BeLiAs [No. 129]; r²SCAN; density: 3.48 g/cm³; energy above competing phases: -115 meV/atom; cohesive energy: 3.33 eV/atom; vs lab value: density 3.41 g/cm³ (ZrSiS type, single crystal)
thallium pyrovanadate [No. 164]; r²SCAN; electronic permittivity by r2SCAN: 4.99
CrTe5 [No. 10]; r²SCAN; volume: 30.1 Å³/atom
Mn4TmSi2 [No. 65], (041) face; r²SCAN; surface energy: 1.55 J/m2
δ-ATH; HSE; calculated band gap: 7.98 eV
La2Au2Cd [P4/mbm]; r²SCAN; density: 9.77 g/cm³; energy above competing phases: -5 meV/atom; cohesive energy: 3.96 eV/atom; states at Fermi level: 0.81 per eV per atom
GeV2O6 [No. 2]; G₀W₀@HSE06; least direct gap within one spin by G0W0 from HSE06: 2.66 eV; splitting of the conduction edge between the spins by G0W0 from HSE06: 0.55 eV; band gap by G0W0 from HSE06: 2.25 eV; splitting of the valence edge between the spins by G0W0 from HSE06: 1.50 eV
LiAgO [I4/mmm]; r²SCAN; bulk modulus: 73 GPa
scheelite-type BaWO4 [I41/a]; HSE; Young's modulus in HSE06: 67 GPa; shear modulus in HSE06: 26 GPa; bulk modulus: 58.9 GPa; vs lab value: bulk modulus 57 GPa
Cu2RbS3 [No. 12]; r²SCANh (remark: the crystal is unstable); energy given off on taking up O2: 10.85 eV per molecule
Ca6Zn2N [Fm-3m], (211) surface; r²SCAN; work function: 2.98 eV
Ti2MnZnO6 [No. 146]; the RPA on the spins' coupling (on r²SCAN+U's orbitals) (remark: too small to rank the orders); lead of parallel spins by the RPA: -3 meV per magnetic atom
Co9Si4B2 [No. 121]; r²SCAN; density: 7.39 g/cm³; energy above competing phases: -4 meV/atom; cohesive energy: 5.25 eV/atom; states at Fermi level: 0.28 per eV per atom
V5Ti [No. 12], (111) face; GGA-PBEsol; work function: 4.21 eV
VSe5 [No. 63]; r²SCAN+rVV10; density: 5.17 g/cm³; energy above competing phases: 15 meV/atom; cohesive energy: 3.49 eV/atom; states at Fermi level: 0.02 per eV per atom
BiIn2P [No. 122], (110) face; r²SCAN; surface energy: 0.46 J/m2